DFT results

GGA-PBEsol run on AgAuPtY (#119) finished: DOS within ~0.2 eV of EF = 0.360 states/eV per atom, mean Fermi velocity ⟨vF⟩ = 5.719 10⁵ m/s, VRH shear modulus G = 44.24 GPa, modulus of elasticity (Hill average) = 119.7 GPa, second-order elastic constant C11 = 167.5 GPa, second-order elastic constant C12 = 108.3 GPa
GGA-PBEsol run on Zr3C (Immm) finished: DOS within ~0.2 eV of EF = 0.876 states/eV per atom, mean Fermi velocity ⟨vF⟩ = 2.867 10⁵ m/s